hexagonal BiNa$_3$ (P6$_3$/mmc, No. 194), (10$\bar{1}$0) face, 4.7-Å-thick slab by PET-OMAD-S (machine-learned potential) => surface energy σ 0.46 J/m2